{"formula": "Cu2BeSiTe4", "sg": "I-42m", "xc": "DFT-r2SCAN", "hole eff. mass (directional harmonic avg.) [m₀]": 0.219}
{"formula": "AuScSe2", "sg": "R3m", "xc": "DFT-r2SCAN", "hole eff. mass (directional harmonic avg.) [m₀]": 0.319}
{"formula": "WMoSe2Te2", "sg": "P-6m2", "xc": "rVV10+SOC", "hole eff. mass (directional harmonic avg.) [m₀]": 0.978}
{"formula": "NaAlSnTeSe3", "sg": "P1", "xc": "DFT (LDA)", "hole eff. mass (directional harmonic avg.) [m₀]": 1.261, "excess enthalpy over a mechanical mixture of I-4 NaAlSnSe4 and I-4 NaAlSnTe4 [meV atom⁻¹]": 2.070}
{"formula": "ZnPb3STe2Se", "sg": "Pm", "xc": "DFT-r2SCAN", "remark": "doubtful", "hole eff. mass (directional harmonic avg.) [m₀]": 0.294}
{"formula": "CaAg2SiTe4", "sg": "I-42m", "xc": "TM", "hole eff. mass (directional harmonic avg.) [m₀]": 0.440}
{"formula": "Al2B6N5P3", "sg": "P3m1", "xc": "DFT-r2SCAN", "hole eff. mass (directional harmonic avg.) [m₀]": 0.361}
{"formula": "Mo3WO12", "sg": "P1", "xc": "BEEF-vdW", "hole eff. mass (directional harmonic avg.) [m₀]": 1.926, "excess enthalpy over a mechanical mixture of P21/c WO3 and P21/c MoO3 [meV atom⁻¹]": 3.929}